Simulation summary

Si–N bond cleavage by aqueous HF$_{2}$⁻ in the silicon nitride cluster model Si(NH$_{2}$)$_{3}$-N(SiH$_{3}$)$_{2}$, microsolvated by 3 extra waters, 1 mol/L etchant, associative route by DLPNO-CCSD(T)/CBS//B3LYP-D4 plus ωB97M-V/SMD solvation (remark: this method missed its lab check; the change with temperature is unreliable; probably overstates the barrier, as another protonated group would leave first; ωB97M-V's Si-N barriers are far below those from measured etch rates) => log10 k (Eyring, per bond, k in s⁻¹, 80 °C, 1 M etchant) -0.5
magnesium oxide in Fm$\bar{3}$m, antimony on the magnesium site, charge state +1 by HSE06 => direction-independent on-site spring constant k of antimony 18.1 eV/Å²
Bi segregated at the Σ5 (310)[001] symmetric tilt grain boundary in fcc Cu, substituted for the most compressed Cu atom, one solute atom per 0.81 nm² of grain boundary by r2SCAN (remark: this method missed its lab check) => dopant or impurity segregation energy, bulk Cu substitutional site as zero (negative if trapped) -0.74 eV
polar o-Hf$_{0.5}$Zr$_{0.5}$O$_{2}$ with 6.25% of the cations replaced by Ti, (001) film, -2% epitaxial strain, one Hf$_{15}$Zr$_{15}$Ti$_{2}$O$_{64}$ SQS supercell by PBEsol (remark: not checked against measurements) => lattice parameter a 5.129 Å, unit-cell parameter b 4.914 Å, c 5.109 Å
c-boron nitride, antimony on the boron site, charge state +1, 1 unpaired electron by r2SCAN + T-matrix (remark: not checked against measurements; the defect's scattering is probably a little low; a weak resonance can come from the cell's size; leaves out scattering by the defect's spin or reorientation) => ν$_{res}$ for phonon scattering 5.3 THz
HNMe2 adsorbed on bare rutile TiO2(110), molecularly adsorbed at 0.87 per nm² by RPBE-D3//r2SCAN+rVV10 (remark: depends on the slab's thickness) => E$_{ads}$ (negative for stable adsorption) -1.62 eV
otherwise H-covered Si(001)-2×1, with one C atom in the nearest like top site that isn't bonded to the site, reaction Cl* + H* → HCl(g) (recombinative desorption) at neighbouring atoms of two dimers in one row (Si-Cl and Si-H), 2.36 nm² cell by rev-vdW-DF2//r2SCAN+rVV10 (remark: not checked against measurements) => net reaction energy to the desorbed, separated products 3.07 eV, energy change of reaction up to the adsorbed products 2.87 eV, energy cost of desorbing the gaseous product from the surface 0.20 eV
bare Mo(110) slab, C atom (bonded to H, 2 C and Mo, and to 2 Mo of the surface) of intact adsorbed Mo(C6H6)2, adsorbate coverage of 0.89 per nm² by r2SCAN ΔSCF on r2SCAN+rVV10 geometries (remark: its lab check passed, but had no case like this; partly dissociated, with a bond stretched by over 18%; at best metastable, as a reacted form is lower) => Fermi-referenced C 1s XPS binding energy calibrated to a single measured peak 284.91 eV
C in Fd-3m, Ag on C's site, with the pure elements as reservoirs by HSE06 (remark: not checked against measurements) => defect formation energy at the valence band maximum (q = -2) 22.66 eV
Σ11 (332)[1-10] symmetric tilt grain boundary in rock-salt TaC by PBEsol (remark: not checked against measurements; a lower structure may exist) => interfacial work of separation 5.66 J/m^2
homogeneous gas-phase protolytic reaction between TaF$_{5}$ and N$_{2}$H$_{4}$ producing Ta(NH$_{2}$NH)F$_{4}$ and HF by transition-state theory with Eckart tunneling on r2SCAN-D4//ωB97X-D3(BJ) (remark: the same calculation in ωB97M-V missed its lab check on rates; the pair may be trapped as a complex) => log₁₀[k$_{∞}$(100 °C)/(cm³ molec⁻¹ s⁻¹)] -15.6, log₁₀[k$_{∞}$(200 °C)/(cm³ molec⁻¹ s⁻¹)] -15.2, log₁₀[k$_{∞}$(300 °C)/(cm³ molec⁻¹ s⁻¹)] -15.0, log₁₀[k$_{∞}$(400 °C)/(cm³ molec⁻¹ s⁻¹)] -14.8
amorphous InGaZnO_x (In/Ga/Zn molar ratio 1/2/1), O atom (neighbours Ga at 1.82 Å (which has 4 O), Ga at 1.89 Å (5 O), In at 2.09 Å (5 O); 2.66 Å from the defect) at an O vacancy (charge 0; the missing O was bonded to 1 In, 2 Ga and 1 Zn; nearest metals Ga at 1.6 Å, In at 1.7 Å, Ga at 2.5 Å, Zn at 2.6 Å and In at 3.8 Å), smeared by 1 eV, energy axis anchored to the peak position measured for ZnO by r2SCAN with half a core hole (remark: not checked against measurements; a learned potential made the glass) => σ$_{peak}$ (O K-edge absorption, 1st of 3 peaks) 1.00 Mb, maximum cross-section σ$_{max}$ of O K-edge absorption peak 2 of 3 0.83 Mb, O K-edge absorption cross section at the 3rd of 3 peaks 1.04 Mb